Calculations on Ni8Ru (I4/mmm) with r2SCAN+rVV10 yield a net spin moment of 0.86 Bohr magnetons per atom.
With r2SCANh, we obtain for the magnesium iron chromium oxide MgFe$_3$Cr$_8$O$_{16}$ (P-4m2) (remark: the magnetic order is undecided) a net spin moment of 0.00 Bohr magnetons per atom.